Simulation summary

Within r2SCAN, Mg2Cd3O5 (Imm2) is found to have a formation energy of -1.9 eV/atom.
Within r2SCAN+D3(BJ), HfZrMo2O10 (P-1) is found to have a formation energy of -2.7 eV/atom.
Sr4Ni3PdSe8 (C2/m) was studied in SevenNet-0 (machine-learned potential) (remark: doubtful: it relaxed to a cell whose proportions differ from the given one's by over 8%), where its formation energy equals -1.1 eV/atom.
Within LDA, Sc4PAsBiSb (Imma) (remark: doubtful: it includes the strain energy of another functional's geometry) is found to have a formation energy of -1.2 eV/atom.
Within PBEsol, Cu2PSe4 (I-42m) is found to have a formation energy of -0.1 eV/atom.
ZrTiAs2 (R3m) was studied in MS-B86bl (remark: doubtful: it includes the strain energy of another functional's geometry), where its formation energy equals -1.0 eV/atom.
Cs2Fe2IBr5 (Cm) was studied in SCAN+rVV10 (remark: doubtful: it includes the strain energy of another functional's geometry), where its formation energy equals -1.4 eV/atom.
Within HSE06, NbRuAl2 (P4/mmm) is found to have a formation energy of -0.7 eV/atom.
Within LDA, Mg3Au2In4 (C2/m) (remark: doubtful: it includes the strain energy of another functional's geometry) is found to have a formation energy of -0.3 eV/atom.
Y2MnSe3S (R-3m) was studied in r2SCAN (remark: doubtful: it includes the strain energy of another functional's geometry), where its formation energy equals -1.9 eV/atom.
La6SbBi3As2 (C2) was studied in vdW-DF2 (remark: doubtful: it includes the strain energy of another functional's geometry), where its formation energy equals -1.2 eV/atom.
platinum(IV) sulfide (Fd-3m) was studied in HSE06 (remark: doubtful: it includes the strain energy of another functional's geometry), where its formation energy equals -0.5 eV/atom. In experiments on PtS2 (P-3m1), the formation enthalpy is -108.8 kJ/mol.
distrontium silicate (Fddd) was studied in r2SCAN+rVV10 (remark: doubtful: it includes the strain energy of another functional's geometry), where its formation energy equals -3.3 eV/atom. As measured, Sr2SiO4 (phase not stated) has a formation enthalpy of -2270.5 kJ/mol (298 K).
Within vdW-DF2, Na5HClF3 (Cm) (remark: doubtful: it includes the strain energy of another functional's geometry) is found to have a formation energy of -2.3 eV/atom.
Zr5C4N (Immm) was studied in PET-OMAD-S (machine-learned potential), where its formation energy equals -1.2 eV/atom.
Within r2SCAN, SrZrO3 (C2/c) is found to have a formation energy of -3.5 eV/atom. Experiment gives SrZrO3 (Pnma) a formation enthalpy of -1767.3 kJ/mol (298 K).